Computed values

According to DFT-HSE06, cubic Ba2HfZrO6 [Fm-3m, No. 225] has a volume of 15 Å³/atom.
According to DFT-r2SCAN, orthorhombic CsTa2S4 [Pmmn, No. 59] has a shear modulus of 26 GPa and a Young's modulus of 68 GPa.
At the r2SCAN+rVV10 level, CuAlSn2P4 [Pmn21] shows a density of 4.30 g/cm³, an energy above competing phases of 10 meV/atom and a cohesive energy of 3.89 eV/atom.
At the the study of adsorption in BEEF-vdW (on RPBE's structures) level, the (0001) surface plane of rhombohedral Pt3Te2 [R-3m, No. 166] (slab: large) shows a spread of the adsorption energy of H over BEEF-vdW's ensemble of 0.12 eV, a spread of the adsorption energy of OOH over BEEF-vdW's ensemble of 0.32 eV and a spread of the adsorption energy of H less that of OOH over BEEF-vdW's ensemble of 0.23 eV.
At the HSE06 with spin-orbit coupling where it matters, at 300 K level, tetragonal Mg2ZnBeTe4 [I-4, No. 82] shows a density-of-states mass of the holes in HSE06 of 0.99 mₑ.
According to DFT-r2SCAN, rhombohedral W2Pt2C [R-3m, No. 166] has an energy of formation of -0.1 eV/atom.
At the DFT-HSE06 level, triclinic K12(AsO5)(AsO4)3 [P1, No. 1] shows a computed least direct gap of 5.00 eV and a computed band gap with spin-orbit coupling of 5.00 eV.
According to r2SCAN+U, tetragonal Ba2YCu3O6 has an energy of formation of -2.2 eV/atom.